| Formula | Space group | System | Theory | Remark | Result | experiment |
|---|---|---|---|---|---|---|
| PdAuSn8 | C222 | - | PET-OMat-S (machine-learned potential) | - | volume 25.7 Å³/atom | - |
| cuprite (Cu2O) | - | - | GW (G₀W₀@PBE) | - | theoretical band gap 1.01 eV | band gap 2.0 eV (bulk) |
| K2Fe2As2O9 | P-1 | - | PBE+U | - | volume 18.0 Å³/atom | - |
| orthorhombic perovskite BaTiO3 | - | - | HSEsol | - | theoretical band gap 3.74 eV | BaTiO3 (P4mm): band gap 3.4 eV (bulk) |
| ordered Hf0.5Ti0.5Si | Pmc21 | - | DFT-PBE | - | volume 16.1 Å³/atom | - |
| Ga2NP | P-6m2 | - | DFT-PBEsol | doubtful | density of states within about 0.2 eV of the Fermi level 0.080 states/eV per atom | - |
| ordered W0.25Mo0.75S0.75Te1.25 | Pm | under biaxial strain of +0.8% in the (001) plane | rev-vdW-DF2 | - | volume 23.2 Å³/atom | - |
| ordered In0.25Ga0.75Se0.75S0.25 | P3m1 | at 1.5 GPa | GLLB-SC | - | hole mass (harmonic mean over directions) 0.292 m_e | - |